Simulation summary

Crystal & System & Theory & Remark & Result \\
\hline
reaction Ru(CH2CHCH2)2(cod)* → Ru(CH2CHCH2)(CH2CCH2)(cod)* + H* on Ru(0001) precovered with 7.5 O per nm² & 1.59 nm² cell, cod: 1,5-cyclooctadiene & harmonic transition-state theory on rev-vdW-DF2 & this method missed its lab check on clean surfaces' barriers; may be too fast, as any rise to the separated fragments isn't counted & log10(k_f/s⁻¹) at 200 °C 3.7; log10(k_f/s⁻¹) at 300 °C 5.3; log10(k_f/s⁻¹) at 400 °C 6.4 \\
reaction Ir(acac)(CO)2* → Ir(CO)2* + acac* on Ir(211) precovered with 1.6 acac per nm² & 1.82 nm² cell, acac: acetylacetonate & harmonic transition-state theory on RPBE//rev-vdW-DF2 & the layer rearranges into a higher form than its reference, and a lower one may exist; the layer has a lower arrangement that the search missed; the barrier may be too high, as the path starts above the reactants' lowest state; the search may have missed a lower arrangement of the layer; may be too fast, as any rise to the separated fragments isn't counted & log10(k_f/s⁻¹) at 200 °C 5.8; log10(k_f/s⁻¹) at 300 °C 7.0; log10(k_f/s⁻¹) at 400 °C 7.7 \\
reaction Ru(C6H6)(chd)* → Ru(cyclo[CH2CHCHCHCHCH])(C6H6)* + H* on Al-terminated RuAl(100) precovered with 22.3 Ru per nm² & 1.61 nm² cell, chd: 1,3-cyclohexadiene & harmonic transition-state theory on r²SCAN+rVV10//rev-vdW-DF2 & the same calculation in rev-vdW-DF2 missed its lab check on clean surfaces' barriers; the surface itself rearranges; may include the slab's own magnetism; an adsorbate's ring lies on the surface, and has nearly left its metal; it may split as it lands; the barrier may be far too high, as the path may not begin at the reactant's lowest pose; the saddle has no imaginary mode on a rigid slab; the program warned about an electronic state; the search may have missed a lower arrangement of the layer; DFT didn't follow the whole path; may be too fast, as any rise to the separated fragments isn't counted & log10(k_f/s⁻¹) at 200 °C -2.1; log10(k_f/s⁻¹) at 300 °C 0.6; log10(k_f/s⁻¹) at 400 °C 2.4 \\
the reaction CCHC* → CHC* + C* on Rh(211) precovered with 19.7 O per nm² & 1.07 nm² cell & harmonic transition-state theory on r²SCAN+rVV10//rev-vdW-DF2 & the same calculation in rev-vdW-DF2 missed its lab check on clean surfaces' barriers; the surface itself rearranges; the energy of spin polarization is rev-vdW-DF2's; the layer rearranges into a higher form than its reference, and a lower one may exist; may include a further rebuilding of the surface; the slab's lower magnetic state isn't used & log10(k_f/s⁻¹) at 200 °C -9.3; log10(k_f/s⁻¹) at 300 °C -5.2; log10(k_f/s⁻¹) at 400 °C -2.4 \\
the reaction (CH3)2NNH2* → N(CH3)2* + NH2* on Mo(110) precovered with 1.1 PhMe per nm² & 1.75 nm² cell & harmonic transition-state theory on optB88-vdW//rev-vdW-DF2 & the same calculation in rev-vdW-DF2 missed its lab check on clean surfaces' barriers; may be too fast, as any rise to the separated fragments isn't counted & log10(k_f/s⁻¹) at 200 °C 11.3; log10(k_f/s⁻¹) at 300 °C 11.7; log10(k_f/s⁻¹) at 400 °C 12.0 \\
the reaction Si2H6* → SiH3SiH2* + H* on Si-terminated Mo3Si(110) precovered with 7.4 Br per nm² & 1.35 nm² cell & harmonic transition-state theory on r²SCAN+rVV10//rev-vdW-DF2 & the same calculation in rev-vdW-DF2 missed its lab check on clean surfaces' barriers; the layer rearranges into a higher form than its reference, and a lower one may exist & log10(k_f/s⁻¹) at 200 °C 2.0; log10(k_f/s⁻¹) at 300 °C 3.6; log10(k_f/s⁻¹) at 400 °C 4.7; log10 of the reactive sticking coefficient at 300 °C, neglecting site blocking by the layer -9.0 \\
the reaction SiCl4* → SiCl3* + Cl* on Si-terminated CoSi2(111) precovered with 3.4 (EtCp) per nm² & 1.49 nm² cell & harmonic transition-state theory on rev-vdW-DF2 & this method missed its lab check on clean surfaces' barriers; the layer has a lower arrangement that the search missed; the barrier may be too low, as DFT didn't follow the whole path; may be too fast, as any rise to the separated fragments isn't counted & log10(k_f/s⁻¹) at 200 °C -4.3; log10(k_f/s⁻¹) at 300 °C -1.2; log10(k_f/s⁻¹) at 400 °C 0.9; log10 of the reactive sticking coefficient at 300 °C, neglecting site blocking by the layer -14.1 \\
reaction Al(MeCp)Cl* → Al(MeCp)* + Cl* on Al-terminated D023-ZrAl3(110) & - & harmonic transition-state theory on optB88-vdW//rev-vdW-DF2 & the same calculation in rev-vdW-DF2 missed its lab check on barriers & log10(k_f/s⁻¹) at 200 °C 11.6; log10(k_f/s⁻¹) at 300 °C 11.8; log10(k_f/s⁻¹) at 400 °C 12.0; log10 k_b (s⁻¹ per site, unit coverages) at 300 °C 11.7 \\
splitting of surface-bound WCl into surface-bound W and Cl on (112)-oriented, Si-terminated tetragonal WSi2 predosed with oxygen to a surface density of 14.5 atoms/nm² & lateral cell area: 1.24 nm² & harmonic transition-state theory on RPBE//rev-vdW-DF2 & the surface itself rearranges; the layer rearranges into a higher form than its reference, and a lower one may exist; the layer has a lower arrangement that the search missed; the barrier may be too high, as the path starts above the reactants' lowest state; may include a further rebuilding of the surface; no saddle, and the path may rise further & log10(k_f/s⁻¹) at 200 °C -0.6; log10(k_f/s⁻¹) at 300 °C 1.7; log10(k_f/s⁻¹) at 400 °C 3.2 \\
reaction Al(N(CH3)2)2(acac)* → Al(N(CH3)2)2* + acac* on Al-terminated NiAl(100) & acac: acetylacetonate & harmonic transition-state theory on RPBE//rev-vdW-DF2 & DFT didn't follow the whole path & log10(k_f/s⁻¹) at 200 °C 4.6; log10(k_f/s⁻¹) at 300 °C 6.1; log10(k_f/s⁻¹) at 400 °C 7.2; log10 k_b (s⁻¹ per site, unit coverages) at 300 °C 5.6; log10 of the reactive sticking probability at 300 °C -1.8 \\
decomposition of Ni(CH2CHCH2)2* to Ni(CH2CHCH2)(CH2CHCH)* + H* over Ni/Si-terminated NiSi(111) in the presence of coadsorbed CH3 (5.2 nm⁻²) & lateral cell area: 1.16 nm² & harmonic transition-state theory on rev-vdW-DF2 & this method missed its lab check on clean surfaces' barriers; the surface itself rearranges; the layer rearranges into a higher form than its reference, and a lower one may exist; may be too fast, as any rise to the separated fragments isn't counted & log10(k_f/s⁻¹) at 200 °C -4.0; log10(k_f/s⁻¹) at 300 °C -1.7; log10(k_f/s⁻¹) at 400 °C 0.0; log10 of the reactive sticking coefficient at 300 °C, neglecting site blocking by the layer -14.4 \\